First-principles data

Ni$_{2}$GaGeO$_{6}$ (#146) by BEEF-vdW → density of states within about 0.4 eV of the Fermi level 0.235 states/eV per atom, spin polarisation near the Fermi level 94.15 %, largest spin moment on one atom 1.227 μB
Mg$_{6}$In$_{2}$Ga (#189), neutral gallium self-interstitial, 27-atom host supercell by PBEsol → density of states within about 0.4 eV of the Fermi level 0.338 states/eV per atom
ZrV4Mo (F-43m), neutral V vacancy, 24-atom cell by r²SCAN → density of states within about 0.4 eV of the Fermi level 1.159 states/eV per atom
In$_{5}$N$_{3}$P$_{2}$ (#160) by r²SCAN → density of states within about 0.4 eV of the Fermi level 0.075 states/eV per atom
Sn2Si5C6Ge (P1) by r2SCAN+D3(BJ) → density of states within about 0.4 eV of the Fermi level 0.091 states/eV per atom
Sr$_{3}$Sn$_{4}$Sb (#140), neutral antimony-on-tin antisite, 32-atom host supercell by HSE06 → density of states within about 0.4 eV of the Fermi level 0.386 states/eV per atom
VW$_{4}$CN$_{4}$ (#156), neutral tungsten vacancy (site 4 of 4), 40-atom host supercell by r²SCAN → density of states within about 0.4 eV of the Fermi level 0.329 states/eV per atom
Sc2Mn3Zn3Cd (Cm) by HSE06 (remark: doubtful: the cell isn't fully relaxed) → density of states within about 0.4 eV of the Fermi level 0.420 states/eV per atom, energy of mixing from Sc2Mn3Zn4 and Sc2Mn3Cd4 in the Fmmm structure 176.9 meV/atom
Sr$_{2}$Pt$_{3}$PdAl$_{4}$ (#115) by HSE06 → density of states within about 0.4 eV of the Fermi level 0.394 states/eV per atom
1T-HfTe2 (P-3m1), Ru substituting for Hf, 1 in 9 by r2SCAN+rVV10 → density of states within about 0.4 eV of the Fermi level 0.310 states/eV per atom
BaPd3Ga2 (P6/mmm) by PBEsol → density of states within about 0.4 eV of the Fermi level 0.312 states/eV per atom
MAX-phase V$_{2}$GaC, molybdenum incorporated on the vanadium sublattice, 1 in every 16 substituted by r2SCAN+rVV10 → density of states within about 0.4 eV of the Fermi level 0.554 states/eV per atom